{"formula": "Te3Se5", "sg": "Pm-3m, cubic", "xc": "PET-OMAD-S (machine-learned potential)", "remark": "doubtful: the cell and its end members may not have kept one structure", "energy of mixing from Te and Se in the Pm-3m structure [meV/atom]": -9.204}
{"formula": "Te3Se", "sg": "Im-3m, cubic", "xc": "PET-OMAD-S (machine-learned potential)", "remark": "doubtful: the cell and its end members may not have kept one structure", "energy of mixing from Te and Se in the Pm-3m structure [meV/atom]": -3.079}
{"formula": "Te5Se3", "sg": "Pm-3m", "xc": "PBE", "remark": "doubtful: it includes the strain energy of another functional's geometry", "energy of mixing from Te and Se in the Pm-3m structure [meV/atom]": -3.336}